Compound & Case & Theory & Remark & Specific resistance [fΩ m²] & Mean electron reflection probability (incident from the lower TiSi2) [%] & Mean electron reflection probability (incident from the upper Mo) [%] & Landauer conductance per area [×10¹⁵ S/m²] \\
\hline
C54 TiSi2(001) / 7.7 C atoms per nm² / bcc Mo(110) junction & bottom-to-top sequence, commensurate at 4:11 surface unit cells, largest strain 2%, close-packed rows of consecutive crystals misoriented by 13°, indexed with a < b < c & r²SCAN + Landauer transport & this method missed its lab check on sharp joins of pure metals; an idealized interface; a lower structure may exist & 1.99 & 44.1 & 74.2 & 0.2976 \\